Computed values

LiTiRhPb (F-43m), at 5 GPa by DFT-PBEsol → static dielectric constant 33.5
Tl2HfBr2I4 (No. 12) by DFT-HSE06 → theoretical minimum vertical band gap 3.010 eV
Pb3Cd2S2Se3 (No. 160) by DFT-PBEsol (remark: doubtful) → electron effective mass 0.15 m0
GeSiO4 (No. 65), +3% shear strain between [001] and [100] by DFT-r2SCAN → lowest optical-branch frequency at the BZ center (negative for an imaginary mode) 194.8 1/cm, isotropic average of the lattice thermal conductivity tensor at room temperature 53.84 W m-1 K-1, orientation-averaged phonon thermal conductivity at room temperature for isotopically pure material 56.50 W m-1 K-1
Mo2Ru (I4/mmm) by DFT-r2SCAN → density of states within about 0.2 eV of the Fermi energy 1.136 states/eV per atom, average vF 4.313 10⁵ m/s, isotropically averaged Drude plasma energy 7.357 eV, unscreened plasma energy in the basal plane 7.717 eV, intraband plasma frequency ωp (E ∥ c) 6.580 eV, direction-averaged ρλ 5.054 10⁻¹⁶ Ω m²
ZnHfSiO5 (C2/c) by DFT-HSE06 → theoretical band gap 5.54 eV
HgZn5Se2Te4 (P3m1) by DFT-HSE06 → theoretical band gap 1.21 eV
Pt5Se6Te4 (No. 156), at 0.5 GPa by r2SCAN+D3(BJ) (remark: without LO-TO splitting) → highest-frequency Γ mode without LO–TO splitting 208 1/cm
Zr2PtSi2 (No. 71) by DFT-r2SCAN → lattice constant a 3.797 Å, cell parameter along the b axis 5.391 Å, length of lattice vector c 8.268 Å, mass density 8.512 g/cm^3, ⟨dNN⟩ 2.551 Å
La3In2Ga (P-3m1), -1.5% uniaxial strain along [11-20] by r2SCAN+D3(BJ) → density of states within about 0.2 eV of the Fermi energy 0.492 states/eV per atom, energy difference ΔE with respect to the unstrained lattice 1.182 meV/atom, axial stress under uniaxial loading (tensile positive) -0.857 GPa
CaZn2GaAl (I-4m2) by MS0 → ΔHf -0.34 eV per atom
Sr2CuAl (No. 160) by PET-OMat-S (machine-learned potential) → ΔHf -0.14 eV per atom